compound & symmetry & case & theory & result & experiment \\
\hline
Cd15MnSi16N32 & P1 & - & r²SCAN & D$_{calc}$ 5.81 g cm⁻³; energy above the lowest-energy combination of other phases 21 meV/atom; cohesive energy 4.61 eV per atom & - \\
Zr$_{5}$Ga$_{3}$ & P6$_{3}$/mcm & - & r²SCAN & D$_{calc}$ 6.76 g cm⁻³; energy above the lowest-energy combination of other phases 4 meV/atom; cohesive energy 5.20 eV per atom; density of states at the Fermi energy 0.63 per eV per atom & - \\
Mg$_{2}$ZnSeS$_{2}$ & Cmc2$_{1}$ & - & r2SCAN+rVV10 & D$_{calc}$ 3.16 g cm⁻³; energy above the lowest-energy combination of other phases 53 meV/atom; cohesive energy 3.71 eV per atom & - \\
HgSn$_{3}$SbP & P2$_{1}$/m & - & r²SCAN & D$_{calc}$ 7.04 g cm⁻³; energy above the lowest-energy combination of other phases 99 meV/atom; cohesive energy 2.62 eV per atom; density of states at the Fermi energy 0.28 per eV per atom & - \\
MgInGaO4 & R3m & - & r²SCAN & D$_{calc}$ 5.58 g cm⁻³; energy above the lowest-energy combination of other phases 30 meV/atom; cohesive energy 4.87 eV per atom & - \\
ordered BeSnAs$_{0.5}$P$_{1.5}$ & C2 & - & r²SCAN & D$_{calc}$ 4.30 g cm⁻³; energy above the lowest-energy combination of other phases 6 meV/atom; cohesive energy 3.68 eV per atom & - \\
V$_{3}$GaC$_{2}$ & P6$_{3}$/mmc & - & r²SCAN & D$_{calc}$ 6.31 g cm⁻³; energy above the lowest-energy combination of other phases -4 meV/atom; cohesive energy 5.95 eV per atom; density of states at the Fermi energy 0.57 per eV per atom & - \\
Ga$_{2}$GeTe & I$\bar{4}$2d & - & rev-vdW-DF2 & D$_{calc}$ 5.19 g cm⁻³; energy above the lowest-energy combination of other phases -12 meV/atom; density of states at the Fermi energy 0.00 per eV per atom & - \\
Ti$_{7}$P$_{4}$ & C2/m & - & r²SCAN & D$_{calc}$ 4.67 g cm⁻³; energy above the lowest-energy combination of other phases -10 meV/atom; cohesive energy 5.44 eV per atom; density of states at the Fermi energy 0.64 per eV per atom & - \\
LaZn$_{2}$Al$_{2}$ & I4/mmm & - & r²SCAN & D$_{calc}$ 5.44 g cm⁻³; energy above the lowest-energy combination of other phases -36 meV/atom; cohesive energy 3.32 eV per atom; density of states at the Fermi energy 0.30 per eV per atom & - \\
CaY$_{2}$O$_{4}$ & Fd$\bar{3}$m & - & r²SCAN & D$_{calc}$ 4.23 g cm⁻³; energy above the lowest-energy combination of other phases 57 meV/atom; cohesive energy 6.73 eV per atom & - \\
rock salt rhodium monohydride & - & spin-unpolarized & r²SCAN & D$_{calc}$ 10.72 g cm⁻³; cohesive energy 3.82 eV per atom; density of states at the Fermi energy 1.228 per eV per atom & - \\
W$_{2}$CuAl$_{5}$ & P4/mmm & - & r2SCAN+rVV10 & D$_{calc}$ 8.17 g cm⁻³; energy above the lowest-energy combination of other phases 27 meV/atom; cohesive energy 5.11 eV per atom; density of states at the Fermi energy 0.09 per eV per atom & - \\
ZnTi$_{5}$N$_{6}$ & C2/m & - & r²SCAN & D$_{calc}$ 5.64 g cm⁻³; energy above the lowest-energy combination of other phases 56 meV/atom; cohesive energy 6.08 eV per atom; density of states at the Fermi energy 0.36 per eV per atom & - \\
La$_{2}$AlN$_{3}$ & C2/c & - & r²SCAN & D$_{calc}$ 6.26 g cm⁻³; energy above the lowest-energy combination of other phases -19 meV/atom; cohesive energy 5.89 eV per atom & - \\
ordered Mg$_{0.5}$Zn$_{0.5}$Se$_{0.5}$S$_{0.5}$ & Pna2$_{1}$ & - & r2SCAN+rVV10 & D$_{calc}$ 3.70 g cm⁻³; energy above the lowest-energy combination of other phases 57 meV/atom; cohesive energy 3.53 eV per atom & - \\
Cu$_{2}$HgSiS$_{4}$ & Pmn2$_{1}$ & - & r²SCAN & D$_{calc}$ 5.23 g cm⁻³; energy above the lowest-energy combination of other phases -2 meV/atom; cohesive energy 3.59 eV per atom & density = 5.218 g/cm³ (wurtz-stannite, 300 K, X-ray) \\
ordered ScSb$_{0.5}$P$_{0.5}$ & P6$_{3}$/mmc & - & r²SCAN & D$_{calc}$ 4.58 g cm⁻³; energy above the lowest-energy combination of other phases 23 meV/atom; cohesive energy 4.88 eV per atom; density of states at the Fermi energy 0.23 per eV per atom & - \\
BeSiSb$_{2}$ & I$\bar{4}$2d & - & r2SCAN+rVV10 & D$_{calc}$ 4.79 g cm⁻³; energy above the lowest-energy combination of other phases 39 meV/atom; cohesive energy 3.53 eV per atom & - \\
LiMg2Ag2 & Cmcm & - & r²SCAN & D$_{calc}$ 5.06 g cm⁻³; energy above the lowest-energy combination of other phases 12 meV/atom; cohesive energy 2.33 eV per atom; density of states at the Fermi energy 0.29 per eV per atom & - \\
HgSb$_{4}$Te$_{7}$ & P$\bar{3}$m1 & - & optB86b-vdW & D$_{calc}$ 6.90 g cm⁻³; energy above the lowest-energy combination of other phases 8 meV/atom & - \\
manganese gallium nitride (Mn$_{3}$GaN) & R$\bar{3}$m & - & revTPSS & D$_{calc}$ 7.65 g cm⁻³; density of states at the Fermi energy 0.55 per eV per atom & - \\
Sr8Hf8O23(CO) & Pm & no spin & r²SCAN & D$_{calc}$ 7.52 g cm⁻³; cohesive energy 6.86 eV per atom & - \\
MgZn$_{2}$O$_{3}$ & Cmc2$_{1}$ & - & r2SCAN+rVV10 & D$_{calc}$ 4.79 g cm⁻³; energy above the lowest-energy combination of other phases 41 meV/atom; cohesive energy 4.35 eV per atom & - \\
PaSbO$_{5}$ & C2/c & - & r²SCAN & D$_{calc}$ 7.25 g cm⁻³; energy above the lowest-energy combination of other phases -70 meV/atom; cohesive energy 5.96 eV per atom & - \\
Hf$_{3}$Re$_{2}$Ag & P4/mmm & - & r²SCAN & D$_{calc}$ 15.34 g cm⁻³; energy above the lowest-energy combination of other phases -12 meV/atom; cohesive energy 6.47 eV per atom; density of states at the Fermi energy 0.63 per eV per atom & - \\
La$_{2}$MoO$_{6}$ & I4$_{1}$/acd & - & r2SCAN+rVV10 & D$_{calc}$ 5.85 g cm⁻³; energy above the lowest-energy combination of other phases -51 meV/atom; cohesive energy 6.73 eV per atom & - \\
Pt$_{5}$Al$_{3}$ & Pbam & - & r²SCAN & D$_{calc}$ 15.09 g cm⁻³; energy above the lowest-energy combination of other phases -3 meV/atom; cohesive energy 5.86 eV per atom; density of states at the Fermi energy 0.29 per eV per atom & density = 15.342 g/cm³ (X-ray) \\
SrGe(PO4)2 & C2/c & - & r²SCAN & D$_{calc}$ 3.95 g cm⁻³; energy above the lowest-energy combination of other phases -25 meV/atom; cohesive energy 5.48 eV per atom & - \\
PuGa3 & P63/mmc & - & r²SCAN & D$_{calc}$ 9.65 g cm⁻³; energy above the lowest-energy combination of other phases -10 meV/atom; cohesive energy 3.41 eV per atom; density of states at the Fermi energy 0.67 per eV per atom & density = 9.48 g/cm³ (Ni3Sn type, X-ray) \\
Ca2Ga2O2Se3 & Pnma & - & r²SCAN & D$_{calc}$ 3.76 g cm⁻³; energy above the lowest-energy combination of other phases 234 meV/atom; cohesive energy 4.26 eV per atom & - \\
Y$_{3}$Sn$_{6}$N$_{11}$ & P4bm & - & r2SCAN+rVV10 & D$_{calc}$ 5.87 g cm⁻³; energy above the lowest-energy combination of other phases 331 meV/atom; cohesive energy 4.63 eV per atom & - \\